BeGeN2 (space group Pna21)
functional: r²SCAN
r2SCAN phonon thermal conductivity in the a direction at 300 K from Boltzmann transport theory: 65.23 W/mK
r2SCAN lattice thermal conductivity κL in the b direction at 300 K from the phonon Boltzmann equation: 68.83 W/mK
lattice thermal conductivity κL in the c direction at 300 K from the phonon BTE with the r2SCAN functional: 67.67 W/mK
MFP below which phonons contribute 50% of κ_lat at 300 K (r²SCAN, BTE): 293.8 nm
isotopically pure average lattice thermal conductivity at 300 K (r2SCAN, BTE): 78.83 W/mK
four-phonon scattering fraction for heat-carrying modes at 300 K from the Boltzmann transport equation with r2SCAN: 1.0 %

kesterite-type ZnAg₂GeS₄
functional: r²SCAN
r2SCAN phonon thermal conductivity in the a direction at 300 K from Boltzmann transport theory: 0.74 W/mK
r2SCAN lattice thermal conductivity κL in the b direction at 300 K from the phonon Boltzmann equation: 0.74 W/mK
lattice thermal conductivity κL in the c direction at 300 K from the phonon BTE with the r2SCAN functional: 0.63 W/mK
MFP below which phonons contribute 50% of κ_lat at 300 K (r²SCAN, BTE): 6.1 nm
isotopically pure average lattice thermal conductivity at 300 K (r2SCAN, BTE): 0.71 W/mK
four-phonon scattering fraction for heat-carrying modes at 300 K from the Boltzmann transport equation with r2SCAN: 34.0 %

tetragonal GeS₂ (space group I4̄2d, no. 122)
functional: r²SCAN
r2SCAN phonon thermal conductivity in the a direction at 300 K from Boltzmann transport theory: 6.55 W/mK
r2SCAN lattice thermal conductivity κL in the b direction at 300 K from the phonon Boltzmann equation: 6.55 W/mK
lattice thermal conductivity κL in the c direction at 300 K from the phonon BTE with the r2SCAN functional: 8.99 W/mK
MFP below which phonons contribute 50% of κ_lat at 300 K (r²SCAN, BTE): 37.0 nm
isotopically pure average lattice thermal conductivity at 300 K (r2SCAN, BTE): 7.57 W/mK
four-phonon scattering fraction for heat-carrying modes at 300 K from the Boltzmann transport equation with r2SCAN: 13.3 %

MnPt3O8 (space group Pmc21)
functional: r²SCAN
remark: without scattering by spins
r2SCAN phonon thermal conductivity in the a direction at 300 K from Boltzmann transport theory: 77.15 W/mK
r2SCAN lattice thermal conductivity κL in the b direction at 300 K from the phonon Boltzmann equation: 26.95 W/mK
lattice thermal conductivity κL in the c direction at 300 K from the phonon BTE with the r2SCAN functional: 35.72 W/mK
isotopically pure average lattice thermal conductivity at 300 K (r2SCAN, BTE): 47.49 W/mK
max. principal κL (300 K, BTE, r2SCAN): 77.15 W/mK

monoclinic CdAg₂GeTe₄ (space group Pc, no. 7)
functional: r²SCAN
r2SCAN phonon thermal conductivity in the a direction at 300 K from Boltzmann transport theory: 0.86 W/mK
r2SCAN lattice thermal conductivity κL in the b direction at 300 K from the phonon Boltzmann equation: 0.78 W/mK
lattice thermal conductivity κL in the c direction at 300 K from the phonon BTE with the r2SCAN functional: 0.94 W/mK
MFP below which phonons contribute 50% of κ_lat at 300 K (r²SCAN, BTE): 69.2 nm
isotopically pure average lattice thermal conductivity at 300 K (r2SCAN, BTE): 0.87 W/mK
four-phonon scattering fraction for heat-carrying modes at 300 K from the Boltzmann transport equation with r2SCAN: 22.2 %

monoclinic Nb₂Mg₃O₈ (space group C2/m, no. 12)
functional: r²SCAN
r2SCAN phonon thermal conductivity in the a direction at 300 K from Boltzmann transport theory: 11.31 W/mK
r2SCAN lattice thermal conductivity κL in the b direction at 300 K from the phonon Boltzmann equation: 10.85 W/mK
lattice thermal conductivity κL in the c direction at 300 K from the phonon BTE with the r2SCAN functional: 10.52 W/mK
MFP below which phonons contribute 50% of κ_lat at 300 K (r²SCAN, BTE): 54.4 nm
isotopically pure average lattice thermal conductivity at 300 K (r2SCAN, BTE): 10.73 W/mK
four-phonon scattering fraction for heat-carrying modes at 300 K from the Boltzmann transport equation with r2SCAN: 2.9 %

hexagonal NiSe (space group P63/mmc)
functional: r²SCAN
remark: without scattering by spins
r2SCAN phonon thermal conductivity in the a direction at 300 K from Boltzmann transport theory: 5.53 W/mK
r2SCAN lattice thermal conductivity κL in the b direction at 300 K from the phonon Boltzmann equation: 5.53 W/mK
lattice thermal conductivity κL in the c direction at 300 K from the phonon BTE with the r2SCAN functional: 5.38 W/mK
isotopically pure average lattice thermal conductivity at 300 K (r2SCAN, BTE): 5.66 W/mK
max. principal κL (300 K, BTE, r2SCAN): 5.53 W/mK

tetragonal In₂AsP (space group P4̄m2, no. 115)
functional: r²SCAN+rVV10
r2SCAN phonon thermal conductivity in the a direction at 300 K from Boltzmann transport theory: 38.68 W/mK
r2SCAN lattice thermal conductivity κL in the b direction at 300 K from the phonon Boltzmann equation: 38.68 W/mK
lattice thermal conductivity κL in the c direction at 300 K from the phonon BTE with the r2SCAN functional: 36.00 W/mK
MFP below which phonons contribute 50% of κ_lat at 300 K (r²SCAN, BTE): 949.9 nm
isotopically pure average lattice thermal conductivity at 300 K (r2SCAN, BTE): 37.89 W/mK
four-phonon scattering fraction for heat-carrying modes at 300 K from the Boltzmann transport equation with r2SCAN: 33.0 %